DFT results

crystal & space group & system & functional & remark & formation energy [eV atom⁻¹] \\
\hline
Na2AgScF6 & Fm-3m & - & PET-MAD-S 1.6 (machine-learned potential) & - & -2.98 \\
SnGeSi₆ & R3m, rhombohedral & - & DFT (LDA) & - & 0.07 \\
Zn₂MgS₃ & P3m1, trigonal & - & DFT (LDA) & - & -1.04 \\
In7GaAsSb7 & R3m & - & DFT (PBE) & - & -0.12 \\
Cd₇Pt₃ & Im3̄m, cubic & - & DFT (PBEsol) & - & -0.15 \\
IrRu₃O₈ & C2/m, monoclinic & - & BLYP & - & -1.29 \\
TiHfPb₂O₆ & P4/mmm, tetragonal & starting symmetry: Pmmm & TPSS & doubtful: it includes the strain energy of another functional's geometry & -2.48 \\
Ru₂WTi & P4/mmm, tetragonal & - & AM05 & - & -0.26 \\
In₄Se₃S & P3̄m1, trigonal & P3̄m1-ordered, unlike-pair fraction 0% & DFT (r2SCAN) & doubtful: it includes the strain energy of another functional's geometry & -0.68 \\
AlNiCu & I4mm & - & DFT (PBEsol) & - & -0.36 \\
Ge₂BiAsTe₅ & P3m1, trigonal & - & rVV10 & doubtful: it includes the strain energy of another functional's geometry & -0.08 \\
Ta₂TiHfSi₈ & Pm, monoclinic & - & DFT (r2SCAN) & - & -0.39 \\
MoHf₅C₄ & P3̄m1, trigonal & - & MACE-MPA-0 (machine-learned potential) & - & -0.58 \\
ZrTiBa₂O₆ & Fm3̄m, cubic & - & SevenNet-l3i5 (machine-learned potential) & - & -3.16 \\
chalcopyrite lithium indium disulfide & - & - & DFT (PBEsol) & - & -1.04 \\
BST 50/50 & R3m, rhombohedral & - & DFT (r2SCAN) & - & -3.43 \\